With r2SCAN+rVV10, we obtain for CoAl(110) on Ta-ended TaN(0001) (tungsten carbide structure) a work of separation of 5.13 J m⁻², an interfacial work of adhesion (bounded above by 2γ of the metal) of 5.13 J m⁻², a contact angle (CA) of 23 ° and an interfacial distance of 2.26 angstrom.
With r2SCAN with HSE06 band edges, we obtain for a lanthanum hexaboride/3C-SiC(001) Schottky contact (remark: this method failed its lab check) an electron Schottky barrier of 0.44 eV and a hole Schottky barrier of 1.78 eV.
With r2SCAN+rVV10, we obtain for a film of tetragonal iron palladium (100) on cubic actinium dihydride (111) a work of separation of 2.71 J m⁻², a minimum distance across the interface d_min of 1.75 angstrom and a work function of FePd minus that of AcH₂ of 1.87 eV.
Calculations on Pnma Ca2SiO4(100) on R-3m TlErS2(0001) with r2SCAN+rVV10 with HSE06 band edges (remark: 4f levels left out) yield an Ev(Ca₂SiO₄) - Ev(TlErS₂) of -2.54 eV and an Ec(Ca₂SiO₄) - Ec(TlErS₂) of 1.58 eV.
Calculations on a film of rhombohedral arsenic(0001) on tetragonal HgCdTe₂(001) [zincblende (100)] with r2SCAN+rVV10 (remark: this method failed a lab check: work of separation) yield a work of separation of 0.28 J m⁻².
Calculations on tetragonal copper gallium diselenide (110)/cubic zinc sulfide (110) with r2SCAN+rVV10 (remark: this method missed its lab check) yield an Ec(CuGaSe₂) - Ec(ZnS) of -0.72 eV.
With r2SCAN+rVV10 with HSE06 band edges, we obtain for B1 neodymium monosulfide (100) on top of trigonal SrZn₂As₂(101̄1) (remark: this method failed a lab check: a barrier's change between two metals on one substrate; 4f levels left out) an electron Schottky barrier of 0.23 eV and a hole Schottky barrier of 0.86 eV.
With r2SCAN+rVV10 with HSE06 band edges, we obtain for the monolayer tin disulfide/zirconium ditelluride interface (remark: this method failed a lab check: a barrier's change between two contacts, against spectra) an electron Schottky barrier of 0.282 eV and a hole Schottky barrier of 2.181 eV.
With r2SCAN with HSE06 band edges, we obtain for a LaIr₅/germanium(001) Schottky contact (remark: this method failed its lab check) an electron Schottky barrier of 0.46 eV and a hole Schottky barrier of 0.19 eV.
Calculations on 4H-SiC with an a-Ga₀.₈Hf₀.₂O₁.₆ overlayer with dielectric-dependent PBE0 (remark: a learned potential made the glass) yield a theoretical Eg of the dielectric of 5.076 eV.
Calculations on cubic MgSe₂(100)/tetragonal bismuth oxyselenide (101) with r2SCAN+rVV10 with HSE06 band edges yield an Ev(MgSe₂) - Ev(Bi₂O₂Se) of -1.06 eV.
With r2SCAN+rVV10 with HSE06 band edges, we obtain for the magnesium oxide (110)/copper(001) interface an electron Schottky barrier of 3.08 eV.
Calculations on a film of cubic TiPtGe(100) on monoclinic gallium oxide (100) with r2SCAN+rVV10 yield a work of separation of 0.84 J m⁻², a minimum distance across the interface d_min of 2.30 angstrom and an interface dipole of 0.21 eV.
With r2SCAN+rVV10, we obtain for a film of cubic LaPd₃(100) on cubic TbNiSb(100) a minimum distance across the interface d_min of 2.48 angstrom and an interface dipole of 1.28 eV.
Calculations on a film of orthorhombic platinum silicide (101) on tetragonal AlGaAs₂(112) [zincblende (110)] with r2SCAN+rVV10 yield a minimum distance across the interface d_min of 2.39 angstrom and an interface dipole of 0.22 eV.
Calculations on a dimolybdenum carbide/SiGe(001) Schottky contact with r2SCAN yield an areal energy density of the interface of 1.60 J m⁻².
Calculations on crystalline Mo₃Zn deposited on a-ZrO₂, with 4.5 interfacial O atoms per nm² with r2SCAN (remark: a learned potential made the glass; this method failed its lab check) yield a gate electrode EWF of 4.299 eV.
With r2SCAN+rVV10, we obtain for a film of trigonal BaMg₂As₂(0001) on orthorhombic lanthanum yttrium oxide (110) a work of separation of 1.30 J m⁻², a minimum distance across the interface d_min of 1.93 angstrom and an interface dipole of 1.53 eV.
With r2SCAN, we obtain for P in place of Ge at the interface of Y3Ge5(0001) on Ge(111) (1.2×10¹⁴ per cm²) (remark: an idealized interface; this method failed its lab check) an interface segregation energy E_seg with respect to bulk Ge of -0.58 eV, an E_seg (relative to bulk Y₃Ge₅) of 0.48 eV and a site energy inside Y₃Ge₅ with respect to that inside Ge of -1.06 eV.
Calculations on the In₀.₃₁₂₅Ga₀.₆₈₇₅As₀.₅P₀.₅/InP₀.₇₅As₀.₂₅ heterojunction on InP(110) with HSE06 + spin-orbit coupling yield an Ec(InAs₀.₂₅P₀.₇₅) - Ec(In₀.₃₁₂₅Ga₀.₆₈₇₅As₀.₅P₀.₅) of 0.119 eV, an Ev(In₀.₃₁₂₅Ga₀.₆₈₇₅As₀.₅P₀.₅) - Ev(InAs₀.₂₅P₀.₇₅) of 0.218 eV, a theoretical bandgap of In₀.₃₁₂₅Ga₀.₆₈₇₅As₀.₅P₀.₅ of 0.777 eV and a theoretical bandgap of InP0.75As0.25 of 1.114 eV.
With r2SCAN with hybrid band edges, we obtain for amorphous Ge0.7Ta0.3O2.15 on Ge (remark: a learned potential made the glass; this method failed its lab check) an electron tunneling barrier of 1.732 eV and a hole tunneling barrier of 4.478 eV.
Calculations on C15 PrPt₂(100) on top of CrVO4-type indium vanadate (011) with r2SCAN+rVV10 with HSE06 band edges (remark: this method failed a lab check: a barrier's change between two metals on one substrate; 4f levels left out) yield an electron Schottky barrier of 1.16 eV and a hole Schottky barrier of 3.49 eV.
With r2SCAN+rVV10, we obtain for bilayer Bi2Se2S (remark: this method failed a lab check: work of separation) a work of separation of 0.287 J m⁻².
Calculations on a film of cubic ScPtSb(110) on cubic zinc selenide (110) with r2SCAN+rVV10 yield a work of separation of 0.93 J m⁻², a minimum distance across the interface d_min of 2.43 angstrom and an interface dipole of -0.40 eV.
Calculations on Pbcn Mo2C(010) on P63mc ZnO(10-10) with r2SCAN+rVV10 (remark: this method failed a lab check: work of separation) yield a work of separation of 2.59 J m⁻².
With r2SCAN with HSE06 band edges, we obtain for a Ta₅B₆/silicon(001) Schottky contact (remark: this method failed its lab check) an electron Schottky barrier of 0.49 eV and a hole Schottky barrier of 0.62 eV.
With r2SCAN+rVV10, we obtain for the monolayer tin monosulfide/nickel(110) interface (remark: the sheet didn't stay whole) an ideal work of separation (unrelaxed) of 3.004 J m⁻², an interlayer distance of 1.405 angstrom, a contact work function of 4.393 eV and a vacuum-level shift ΔE_vac upon sheet adsorption of -0.528 eV.
Calculations on a film of rhombohedral lanthanum aluminate (011̄2) (distorted by relaxation) on GdFeO3-type SRO(010) with r2SCAN+rVV10 (remark: an idealized interface; this method failed its lab check) yield an inverse interface capacitance (electronic response only) of 2.7 m²/F and an interface contribution to EOT (frozen ions) of 0.9 angstrom.
Calculations on tetragonal CdZnTe₂(100) [zincblende (110)]/tin selenide (010) (Cmcm) with r2SCAN+rVV10 with HSE06 band edges yield an Ev(CdZnTe₂) - Ev(SnSe) of -0.46 eV and an Ec(CdZnTe₂) - Ec(SnSe) of 0.58 eV.
Calculations on a film of orthorhombic molybdenum digermanide (101) on orthorhombic scandium aluminate (001) with r2SCAN+rVV10 yield a minimum distance across the interface d_min of 2.11 angstrom and an interface dipole of 0.34 eV.
With HSE06 + spin-orbit coupling, we obtain for the Hg₀.₅₆₂₅Cd₀.₃₁₂₅Mg₀.₁₂₅Te/cadmium telluride heterojunction on CdTe(110) an Ec(CdTe) - Ec(Hg₀.₅₆₂₅Cd₀.₃₁₂₅Mg₀.₁₂₅Te) of 0.561 eV, an Ev(Hg₀.₅₆₂₅Cd₀.₃₁₂₅Mg₀.₁₂₅Te) - Ev(CdTe) of 0.199 eV, a theoretical bandgap of Hg₀.₅₆₂₅Cd₀.₃₁₂₅Mg₀.₁₂₅Te of 0.507 eV and a theoretical bandgap of CdTe of 1.266 eV.
With r2SCAN+rVV10, we obtain for a film of titanium disilicide (010) (Fddd) on t-ZrO₂(001) (remark: this method failed a lab check: work of separation) a work of separation of 1.51 J m⁻².